crystal & symmetry & system & theory & result \\
\hline
W-Mo compound W$_{6}$Mo & Fmmm, No. 69 & (010)-plane biaxial strain: +2% & EAM (force field) & energy relative to the unstrained cell 20.40 meV/atom; mean in-plane stress, positive in tension 9.902 GPa \\
BaTi$_{2}$HfO$_{6}$ (barium titanium hafnium oxide) & P4/mmm, No. 123 & - & DFT-PBE & density of states within about 0.2 eV of the Fermi level 0.480 states/eV per atom; shear modulus (Hill average) 59.39 GPa; Young's modulus (Hill average) 159.9 GPa; elastic constant C11 283.2 GPa; elastic constant C12 133.5 GPa; elastic constant C13 97.92 GPa \\
NaCaLaBr$_{6}$ (sodium calcium lanthanum bromide) & P312, No. 149 & - & DFT-PBE & formation energy -2.0 eV per atom \\
Sc2Ru2GeSi & Pmn21 & - & DFT-PBE & formation energy -0.8 eV per atom \\
SnSiC2 & P3m1 & - & DFT (r2SCAN) & formation energy 0.3 eV per atom \\
Ge$_{2}$SbAuTe$_{5}$ & P3m1, No. 156 & (0001)-plane biaxial strain: +2% & r2SCAN+rVV10 & density of states within about 0.2 eV of the Fermi level 0.534 states/eV per atom \\
rhombohedral MgZnSnGeO₆ & R3, rhombohedral & - & SevenNet-l3i5 (machine-learned potential) & formation energy -1.8 eV per atom \\
Sn2GeSeTe2 & P-3m1 & -1.5% biaxial strain in the (10-10) plane & SCAN & energy relative to the unstrained cell 3.900 meV/atom; mean in-plane stress, positive in tension -1.457 GPa \\
Sc$_{2}$O$_{3}$ (scandium oxide) & C2/m, No. 12 & -1.2% uniaxial deformation along [001] & DFT (r2SCAN) & electron effective mass 2.80 electron masses \\
Ta2Ru2CN3 & C2/m & - & DFT-PBEsol & mean distance from the Ru site to its 6 nearest neighbours 2.223 Å \\
YScGaN3 & P3m1 & -1% uniaxial strain along [11-20] & DFT-PBEsol & volume 12 Å³ per atom \\
Sb$_{4}$Se$_{3}$Te$_{3}$ & Pmn2$_{1}$, No. 31 & (010)-plane biaxial strain: -0.5% & PBE+D3(BJ) & longest distance from Sb to its first shell of neighbours 3.559 Å; strain normal to the (010) plane 0.501 % \\
AuCrS2 & P-3m1 & - & RPBE & largest spin moment on one atom 2.780 μB \\
InGaAsSb & Pmm2, No. 25 & - & DFT-PBEsol & bulk modulus 53 GPa \\
Hf$_{3}$Zr$_{2}$N$_{5}$ (hafnium zirconium nitride) & R$\bar{3}$m, No. 166 & +3% axial strain along [010] at fixed cross-section & DFT-PBE & mean distance to the nearest neighbour 2.265 Å; shortest distance from Hf to its first shell of neighbours 2.246 Å; longest distance from Hf to its first shell of neighbours 2.312 Å \\
WN$_{2}$ (tungsten nitride) & Fd$\bar{3}$m, No. 227 & - & DFT-PBEsol & electron effective mass 0.14 electron masses \\